Simulation summary

1. SiHBr3(ads) → SiBr3(ads) + H(ads) on Si-terminated tetragonal WSi2(112): harmonic transition-state theory on RPBE//rev-vdW-DF2 log10 of the backward rate constant in s⁻¹ (300 °C, per site at unit coverages) -3.5, log10 of the reaction probability per collision from the gas (300 °C) -11.2
2. decomposition of SiCl2* to SiCl* + Cl* over silicon-terminated C54 TiSi2(111) with additional preadsorbed silicon (17.6 atoms/nm²), 1.36 nm² surface supercell: harmonic transition-state theory on optB88-vdW//rev-vdW-DF2 (remark: the same calculation in rev-vdW-DF2 missed its lab check on clean surfaces' barriers; the surface itself rearranges; the layer rearranges into a lower form than its reference; an adsorbed state may be short-lived; the layer has a lower arrangement that the search missed; the search may have missed a lower arrangement of the layer) log10 of the backward rate constant in s⁻¹ (300 °C, per site at unit coverages) 4.7
3. the reaction MoO2Cl2* + Si* → MoO2Cl* + SiCl* on Mo(111): harmonic transition-state theory on RPBE//rev-vdW-DF2 (remark: a lower minimum than the products' lies just after the saddle) log10 of the backward rate constant in s⁻¹ (300 °C, per site at unit coverages) 12.5
4. WO2Cl2* + Si* -> WO2Cl* + SiCl* on W (110): harmonic transition-state theory on RPBE//rev-vdW-DF2 log10 of the backward rate constant in s⁻¹ (300 °C, per site at unit coverages) 6.0
5. surface reaction Rh(C2H5)F5(ads) + H(ads) → RhF5(ads) + C2H6(ads) on Al/Rh-terminated RhAl(110): harmonic transition-state theory on RPBE//rev-vdW-DF2 (remark: the program warned about an electronic state; only an estimate, as no saddle converged; a reactant or product has no intact minimum) log10 of the backward rate constant in s⁻¹ (300 °C, per site at unit coverages) -19.3
6. Si2H6_ads → SiH3SiH2_ads + H_ads on silicon-terminated Mo5Si3(110): harmonic transition-state theory on rev-vdW-DF2 (remark: this method missed its lab check on barriers; it probably has a faster way to split; no saddle, as the path falls straight to the products; a reactant or product has no intact minimum) log10 of the backward rate constant in s⁻¹ (300 °C, per site at unit coverages) 5.6
7. SiBr3I(ads) → SiBr2I(ads) + Br(ads) on Si-terminated tetragonal MoSi2(112): harmonic transition-state theory on optB88-vdW//rev-vdW-DF2 (remark: the same calculation in rev-vdW-DF2 missed its lab check on barriers) log10 of the backward rate constant in s⁻¹ (300 °C, per site at unit coverages) 1.5, log10 of the reaction probability per collision from the gas (300 °C) 0.0
8. reaction AlH2(acac)* → AlH(acac)* + H* on Al/Co-terminated CoAl(110), acac: acetylacetonate: harmonic transition-state theory on RPBE//rev-vdW-DF2 log10 of the backward rate constant in s⁻¹ (300 °C, per site at unit coverages) 11.8, log10 of the reaction probability per collision from the gas (300 °C) 0.0